DFT results

1. low-density amorphous InGaZnO4 (5.53 g/cm³), O atom (bonded to 3 In and 1 Ga; 3.41 Å from the defect) at an O vacancy holding two H (charge +2; as one H on metal and a hydroxyl; the missing O was bonded to 1 In, 1 Ga and 1 Zn; nearest metals Zn at 1.9 Å, In at 2.1 Å, Ga at 2.7 Å, Zn at 3.4 Å and Zn at 3.4 Å): HSE06 on r2SCAN geometries (remark: such values missed their lab check; a learned potential made the glass) ¹⁷O quadrupolar coupling constant C_Q 2.00 MHz